First-principles data

With r²SCAN, we obtain for BaCa<sub>7</sub>Cu<sub>8</sub>N<sub>8</sub> [#119] a formation enthalpy of -0.6 eV/atom.
Calculations on K<sub>2</sub>MgSiS<sub>4</sub> [#5] with r²SCAN+rVV10 yield a net magnetic moment μ of 0.0 μB per atom.
With r²SCAN, we obtain for YZr<sub>36</sub>Ni<sub>11</sub>N<sub>12</sub> [#25] a formation enthalpy of -1.0 eV/atom.
With DFT-LDA, we obtain for the (101) face of Ni<sub>3</sub>Ru<sub>2</sub>Al<sub>6</sub> [#71] (no spin) a surface energy of 2.3 J/m².
Calculations on DyZnAsO [#166] with HSE yield a density of 7.59 g/cc and a formation energy ΔE<sub>cp</sub> relative to the most competing phases of 16 meV atom⁻¹.
Calculations on KNaUSiO<sub>6</sub> [#84] (element: O) with r²SCAN yield an energy to create one oxygen vacancy on a crystal facet of 2.04 eV.
Calculations on the (0001) face of WMo<sub>2</sub>C<sub>2</sub>O<sub>2</sub> [#166] with r²SCAN yield an E<sub>vac</sub> − E<sub>F</sub> of 7.2 eV.
Calculations on a tetragonal CuBa10B5N12(101) slab [P4/mmm] with r²SCAN (remark: may be polar) yield a surface energy of 0.7 J/m².